formula; space group; case; method; result
Sc5SiTe4; I4/m; +4.5% biaxial strain in the (001) plane; hybrid DFT (HSE06); volume 26.2 Å3/atom
KYHfTiO6; F-43m, no. 216; pressure: 8 GPa; vdW-DF; calculated band gap 2.37 eV